Computed values

Q: What does DFT-PBEsol give for a sheet of GeSe (-0.8% biaxial strain in its plane)?
A: The conduction band minimum below the vacuum level is 3.40 eV.

Task: estimate the DFT-PBE result for a 2D sheet of BiSbI6 (+2% uniaxial strain along the shortest lattice vector).
Answer: conduction band minimum below the vacuum level 4.07 eV

Task: estimate the SCAN result for a 2D sheet of MoSeS (remark: doubtful).
Answer: conduction band minimum below the vacuum level 4.02 eV

Q: What does PBE0@PBE give for a 2D sheet of Al4Te2SeS (remark: doubtful)?
A: The conduction band minimum below the vacuum level is 3.16 eV.